Calculated properties

Calculations on substitutional Cd on the Sn site in cassiterite (SnO2) (charge +1, spin 3/2, about C1 symmetry, nucleus: O with 2 Sn at 2.12 to 2.13 Å and 1 Cd at 2.31 Å, with the most spin, mean of 2 alike) with DFT-HSE06 yield a net p-electron spin within the atom's projector augmented-wave sphere of 0.693 electrons.
Calculations on an O atom (bonded to 1 Ga and 2 Zn; to 1 Ga and 3 Zn without the defect; 3.46 Å from the defect) at interstitial H (charge -1; as a hydroxyl; nearest metals Zn at 2.2 Å, Zn at 2.4 Å, Zn at 2.5 Å, Zn at 2.6 Å and Zn at 2.7 Å) in amorphous Ga-Zn-O with Ga:Zn = 1:2 with HSE06 on r2SCAN geometries (remark: such values missed their lab check; a learned potential made the glass; metals trap two of the electrons, and in HSE06 such forms are almost never as stable as charge +1; includes a lasting rearrangement of the glass; the sign means little, as η is near 1) yield a C_Q(¹⁷O) of 3.63 MHz.
Calculations on substitutional Sn next to Ni at an interstitial site in diamond cubic Si (Fd-3m) (net spin 1 μB at charge +1 and 0 μB at charge 0) with DFT-HSE06 (remark: the pair isn't bound at some charges; from an extrapolated curve; such barriers missed their lab check, and real ones can be far lower) yield a hole capture barrier Eb (classical, CCD, initial charge state q = 0) of 0.01 eV.
Calculations on the band of the bend of OH bonded to Mo and two Zr (the lower in wavenumber of 2 such; one mode per cell) at the reacting site after the step O-H* + MoO2Cl2 → O-MoO2Cl* + HCl on hydroxylated monoclinic ZrO2(001), with 7.5 bridging OH per nm² (1.1 nm² cell) with rev-vdW-DF2 (remark: not checked against measurements; the product may have lower forms; less sure, as it couples to atoms that were held) yield an IR intensity per cell with the field normal to the surface of 4.6 km/mol.
With HSE06 on r2SCAN+rVV10 geometries, we obtain for GaN in the flat-layer P6_3/mmc-type hexagonal structure (planarity imposed), with Mg on 16.7% and Hf on 16.7% of cation sites (clamped to the wurtzite phase's (0001) plane at -2% biaxial strain, one quasi-random Ga32Mg8Hf8N48 cell) (remark: not checked against measurements) a valence band offset (this phase's VBM minus the wurtzite film's, aligned on the anions) of 0.33 eV and an anion-aligned CBM shift from the wurtzite film of 0.13 eV.
Calculations on an O atom (neighbours Ga at 1.85 Å (which has 4 O), Ga at 1.91 Å (4 O), Zn at 2.07 Å (4 O), Zn at 2.36 Å (5 O)) in amorphous Ga-Zn-O with Ga:Zn = 2:1 (defect-free, quenched sample 3, 1 eV broadening, energy scale calibrated to ZnO's measured peak) with r2SCAN with half a core hole (remark: such values missed their lab check; a learned potential made the glass) yield an onset energy of the oxygen K-edge NEXAFS spectrum at the 0.25 Mb level of 532.84 eV, a normalized first moment of the O K-edge XAS spectrum over 528–548 eV of 538.91 eV, an energy of the 1st of 2 peaks in the oxygen K-edge X-ray absorption spectrum of 535.7 eV and an O K-edge absorption peak energy (2nd of 2 peaks) of 543.1 eV.
With DD-PBE0 on HSE06 geometries, we obtain for substitutional Al on the Ga site next to substitutional Mg on the Ga site in wurtzite GaN (charge 0, spin 1/2, about C1 symmetry, nucleus: Ga with 4 N at 1.91 to 1.96 Å, 5.0 Å from the atom with the most spin) (remark: may not be the lowest state of this charge; not fully relaxed; the cell is far too small for this state; the isotropic part lacks core polarization) an A_iso(⁶⁹Ga) of -26.2 MHz and a ⁶⁹Ga anisotropic hyperfine parameter b (A∥ = a + 2b) of 1.62 MHz.
Calculations on substitutional Al next to substitutional Mg in cubic diamond (C) (in its lowest form at each charge) with DD-r2SCAN yield a charge-state +1 relaxation volume, Fermi level pinned to the valence band edge of 16.7 Å3, a ΔV_rel (q = +1, EF = EC) of 17.6 Å3, a slope of defect formation energy vs. (001) biaxial tensile strain, charge state +1, Fermi level at VBM of -873 meV/%, a strain derivative of the defect formation energy for uniaxial stress along [110] (tensile strain positive), charge state +1, EF at the VBM, minimum over defect orientations of -506 meV/% and a strain coefficient of the formation energy (tension positive) for uniaxial loading along [110] with free lateral relaxation, most positive over orientations, charge +1, Fermi level at EV of -358 meV/%.
Calculations on an O atom (bonded to 3 Si at 1.75 to 1.92 Å; 4.7 Å from the defect's centre; 0.7 Å into the amorphous Si4O5N2 from the interface) at an N vacancy (charge +1; 1.6 Å into the amorphous Si4O5N2 from the interface) in a stack of Si4O5N2 on (001) silicon with r2SCAN ΔSCF on HSE06 geometries (remark: atoms' shifts narrowly missed their lab check; one small model of the interface) yield an O 1s BE shift vs. the same atom without the defect of 2.06 eV.
Calculations on the transition state for the gas-phase ligand-exchange reaction VCl4 + Si2H6 → VHCl3 + SiH3SiH2Cl (doublet path) with ωB97X-D3(BJ) yield a r_V–Cl (breaking bond) of 2.38 Å, a V–Cl Mayer BO (bond being broken) of 0.67, a r_Si–H (breaking bond) of 1.75 Å, a Si–H Mayer BO (bond being broken) of 0.32, an interatomic distance R(V-H) of the incipient bond of 1.65 Å and a Mayer's bond order for the nascent vanadium-hydrogen bond of 0.59.
Calculations on substitutional Mg on the B site in h-BN (P63/mmc) (at the measured lattice, charge +1, spin 1, about C3v symmetry, nucleus: B with 3 N at 1.44 to 1.45 Å, 2.78 Å from the atom with the most spin, mean of 3 alike) with DFT-HSE06 yield a boron-11 quadrupole coupling constant (QCC) of 3.72 MHz, an asymmetry parameter η of 0.04 and a N↑ − N↓ in the atom's Voronoi cell of 0.001 electrons.
With DFT-HSE06, we obtain for substitutional Al next to substitutional N in diamond-cubic Ge (Fd-3m) (net spin 1 μB at charge -1 and 0 μB at charge -2) (remark: one charge is never the lowest (negative U)) a total mass-weighted distortion ΔQ (-1/-2) of 3.67 amu^½ Å and a peak atomic displacement for the -1/-2 charge-state pair of 0.40 Å.
Calculations on one Cs atom on free-standing monolayer 1H-NbS2 with two S vacancies, one in each face and as close as they can be (at the transition state for passing through) with rev-vdW-DF2 yield an energy required to deform the sheet of 3.01 eV.
Calculations on a C atom (in C4H10GaO3; bonded to 2 H, C and Ga) of the adsorbed product of the step O-GaEt2* + O3 → O-GaEt(OOOEt)* (earlier: GaEt3 binds at O-H and loses Et as C2H6) on α-cristobalite SiO2(101) with 4.9 single silanols per nm² (coverage 0.61 per nm²) with PBEsol ΔSCF on r2SCAN+rVV10 geometries (remark: its lab check passed, but had no case like this; the product may have lower forms) yield a C 1s BE (vs. E_vac of the adsorbate-free surface, one-point calibration to experiment) of 289.92 eV.
With PBEsol on r2SCAN geometries, we obtain for Ti on V's site in VN (P-6m2) (remark: not checked against measurements) a solution energy of Ti relative to bulk Ti and bulk V of -0.21 eV.
With DFT-r2SCAN, we obtain for an excess Co atom dissolved in OSG (SiCOH) with 1 methyl : 3 Si (charge 0, mean over cells' lowest sites) (remark: the glass is a bond-switching model) a Bader charge of Co of 0.84 e and a total magnetic moment of 3 μ_B.